graphite (0001) substrate, one impact of a neutral 14 eV Ar atom, θ_i = 60° from the normal, impact parameters b_1 = 1.62 Å and b_2 = 0.99 Å (both top-layer C), T_s = 0 K by r2SCAN molecular dynamics (remark: one trajectory, not a mean) => maximum penetration depth of Ar below the topmost surface atom (negative if above it) -1.91 Å, shortest distance reached between the projectile and any carbon atom 2.19 Å, highest recoil energy among the slab's carbon atoms 0.71 eV